MgAg₂Cu (Fm3̄m), (110) face, 11.1 Å slab
functional: MACE-MPA-0 (machine-learned potential)
surface energy γ: 0.82 J/m2

La3Pd2Si2N3 (I4/mmm), (100) surface, 7.7 Å film
functional: vdW-DF3-opt2
remark: doubtful: it includes the strain energy of another functional's geometry
surface energy γ: 1.35 J/m2

NaCd₄P₃ (R3̄m), (112̄0) face, 8.6 Å slab
functional: GGA-PBEsol
surface energy γ: 0.59 J/m2

MoRh₂Al (P4/mmm), (110) face, 4.0 Å slab
functional: HSE
remark: doubtful: it includes the strain energy of another functional's geometry
surface energy γ: 2.57 J/m2

YCuSb₂ (P4/nmm), (100) face, 8.5 Å slab
functional: r²SCAN
surface energy γ: 0.81 J/m2

Ti₆SnSb₂ (P6̄2m), (101̄0) face, 18.6 Å slab
functional: HSE
remark: doubtful: it includes the strain energy of another functional's geometry
surface energy γ: 1.70 J/m2

InP (P42/mnm), (001) surface, 10.4 Å film
functional: WC
remark: doubtful: it includes the strain energy of another functional's geometry
surface energy γ: 0.69 J/m2
lab value: InP (F-43m): surface energy 0.86 J/m² ((110) face, fracture surface energy)

GaAl4P4As (Imm2), (100) surface, 7.8 Å film
functional: PBEsol+D3(BJ)
remark: doubtful: it includes the strain energy of another functional's geometry
surface energy γ: 1.19 J/m2

Sc₄Rh₂AuCu (R3̄m), (101̄0) face, 4.0 Å slab
functional: GGA-PBEsol
surface energy γ: 1.58 J/m2

Rb₂RhCo₂S₄ (Fmmm), (110) face, 7.4 Å slab
functional: GGA-PBEsol
surface energy γ: 0.90 J/m2

ordered W₀.₁Mo₀.₉ (P4/mmm), (110) face, 8.9 Å slab
functional: r²SCAN
surface energy γ: 3.09 J/m2

Zn₂In₃ (P4/mbm), (101) face, 12.6 Å slab
functional: r²SCAN+SOC
remark: doubtful: it includes the strain energy of another functional's geometry
surface energy γ: 0.47 J/m2

RuAl₈ (I4/mmm), (101) face, 14.2 Å slab
functional: r²SCAN
surface energy γ: 1.19 J/m2

Zr₂ZnC (Cmcm), (001) face, 9.1 Å slab
functional: BEEF-vdW
remark: doubtful: it includes the strain energy of another functional's geometry
surface energy γ: 1.64 J/m2

NaBi₃O₄Br₂ (Amm2), (110) face, 5.9 Å slab
functional: PET-OMat-S+D3(BJ) (machine-learned potential)
surface energy γ: 0.77 J/m2

WTaAs3 (C2/m), (100) surface, 16.6 Å film
functional: HSE12s
remark: doubtful: it includes the strain energy of another functional's geometry
surface energy γ: 0.75 J/m2

V₄W (R3̄m), (101̄1) face, 10.6 Å slab
functional: r²SCAN
surface energy γ: 2.99 J/m2

Ir₂Rh (I4₁/amd), (001) face, 5.7 Å slab
functional: HSE
remark: doubtful: it includes the strain energy of another functional's geometry
surface energy γ: 3.06 J/m2

RhPtPd₂Ga₂ (Pmc2₁), (110) face, 10.8 Å slab
functional: DFT-LDA
remark: doubtful: it includes the strain energy of another functional's geometry
surface energy γ: 2.25 J/m2

Fe₂CoNi₃ (Cmmm), (010) face, 15.7 Å slab
functional: r²SCAN+rVV10
surface energy γ: 2.90 J/m2

WNi₂ (P6/mmm), (101̄0) face, 14.0 Å slab
functional: AM05
surface energy γ: 3.28 J/m2

Hf₃GaN (Cmcm), (110) face, 6.4 Å slab
functional: GGA-PBEsol
surface energy γ: 2.40 J/m2

Nb₃MoRu (Cmcm), (110) face, 8.7 Å slab
functional: PET-OMat-S (machine-learned potential)
surface energy γ: 2.57 J/m2

Hf₂NiAg₃ (P4mm), (110) face, 7.2 Å slab
functional: r²SCAN
remark: doubtful: it includes the strain energy of another functional's geometry
surface energy γ: 1.51 J/m2